[GGA-PBEsol] Ga3AlSbAs3 [Amm2]: energy of mixing from Ga3AlSb4 and Ga3AlAs4 in the Amm2 structure = 34.96 meV/atom
[LDA] Ga3AlSb2As2 [Amm2] (remark: doubtful: it includes the strain energy of another functional's geometry): energy of mixing from Ga3AlSb4 and Ga3AlAs4 in the Amm2 structure = 32.26 meV/atom